Computed values

We ran HSE06 ΔSCF on r2SCAN geometries on an O atom (neighbours Ga at 1.83 Å (which has 4 O), Zn at 2.07 Å (4 O), Zn at 2.07 Å (3 O), In at 2.14 Å (6 O); 3.06 Å from the defect) at an O vacancy (charge +2; the missing O was bonded to 1 In, 1 Ga and 1 Zn; nearest metals Zn at 2.1 Å, In at 2.5 Å, Ga at 3.0 Å, Ga at 3.1 Å and Ga at 3.5 Å) in a-InGaZnO4 cooled at a rate of 270 × 10¹² K/s (remark: not checked against measurements; a learned potential made the glass; without the cell's charged background, about 0.2 eV higher per unit of positive charge) and found that its O 1s core-level binding energy shift relative to the O average in the defect-free film is 0.55 eV.